r²SCAN gives Rh₃GaSb (P6̄m2, #187) a net magnetization of 0.0 μB per atom. r2SCAN+rVV10 predicts that Sr2MgO2Br2 (I4/mmm) has a net magnetization of 0.0 μB per atom. r²SCAN gives MgCoGa (P4/nmm, #129) a net magnetization of 0.0 μB per atom. r²SCAN predicts that CoReN2 (P-6m2) (remark: the magnetic order is undecided) has a net magnetization of 0.5 μB per atom. r²SCAN predicts that NiBe (Pm-3m) has a net magnetization of 0.0 μB per atom. HSE gives LuHfTaO₆ (Pc, #7) a net magnetization of 0.0 μB per atom. r²SCAN gives Y3Ni4 (Cmcm) a net magnetization of 0.0 μB per atom. r2SCAN+rVV10 predicts that GdCuHg₃₀Se₈S₂₄ (Cm, #8) (remark: the magnetic order is undecided) has a net magnetization of 0.1 μB per atom. r²SCAN gives CsZnScSe2S (Cmcm) a net magnetization of 0.0 μB per atom. r2SCAN+U predicts that Ti₅O₆ (Cm, #8) has a net magnetization of 0.0 μB per atom. r2SCAN+U predicts that W₇O₁₆ (Imm2, #44) has a net magnetization of 0.4 μB per atom. r2SCAN+U predicts that Na₅TlCo₂Hf₂V₆O₂₄ (C2/c, #15) (remark: the magnetic order is undecided) has a net magnetization of 0.1 μB per atom. r2SCAN+rVV10 predicts that W₃SbSe₅ (Cm, #8) (remark: the magnetic order is undecided) has a net magnetization of 0.0 μB per atom. r2SCAN+rVV10 gives InAl₂Sb₃ (Cmc2₁, #36) a net magnetization of 0.0 μB per atom. r²SCAN gives Ru4Ga3Ge4 (P-4c2) (remark: the magnetic order is undecided) a net magnetization of 0.0 μB per atom. r²SCAN gives Ni3N (P6322) a net magnetization of 0.0 μB per atom.